RPBE//rev-vdW-DF2 predicts that the reaction CH3CH(CH3)OH* → CH3CH(CH2)OH* + H* on Ru(0001) precovered with 11.8 F per nm² (1.02 nm² cell) (remark: the barrier may be too high, as the path starts above the reactants' lowest state) has an activation barrier from the adsorbed reactant of 2.11 eV and an energy of the transition state less that on the clean surface, both relative to the gas of 0.84 eV. optB88-vdW//rev-vdW-DF2 gives CH3CH2I* → CH2CH2I* + H* on Ir(111) with 2.5 nm⁻² of preadsorbed N,N'-dimethylacetamidinate (1.61 nm² cell, Me-amd: N,N'-dimethylacetamidinate) (remark: the same calculation in rev-vdW-DF2 missed its lab check on clean surfaces' barriers) an activation barrier from the adsorbed reactant of 0.80 eV, a reverse activation barrier from the separately adsorbed products of 1.00 eV and an energy of the transition state relative to the gas-phase reactant of 0.00 eV. r2SCAN+rVV10//rev-vdW-DF2 predicts that the reaction EtCpH* → (EtCp)* + H* on Al/Ru-terminated RuAl(110) (EtCpH: 1-ethylcyclopentadiene) (remark: the same calculation in rev-vdW-DF2 missed its lab check; the slab's lower magnetic state isn't used) has an activation barrier from the adsorbed reactant of 0.26 eV and an energy of the transition state relative to the gas-phase reactant of -2.12 eV. RPBE//rev-vdW-DF2 gives the elementary step Rh(cyclo[C(CH2)CHCHCHCH])(ads) → Rh(ads) + cyclo[C(CH2)CHCHCHCH](ads) on the Rh(100) surface (remark: an adsorbate's ring lies on the surface, and has nearly left its metal) an activation barrier from the adsorbed reactant of 0.75 eV.